First-principles data

Calculations on gaseous PbH3 (name: lead trihydride) with binary-encounter-Bethe (BEB) theory on Hartree-Fock orbitals with an ωB97M-V threshold (remark: not checked against measurements; too low, as an outer core shell is left out) yield an electron-impact ionization rate coefficient (Maxwellian electrons, kT = 2 eV) of 4.3e-16 m³/s, an electron-impact ionization rate coefficient (Maxwellian electrons, kT = 3 eV) of 2.7e-15 m³/s, an electron-impact ionization rate coefficient (Maxwellian electrons, kT = 5 eV) of 1.4e-14 m³/s and an electron-impact ionization rate coefficient (Maxwellian electrons, kT = 10 eV) of 5.6e-14 m³/s.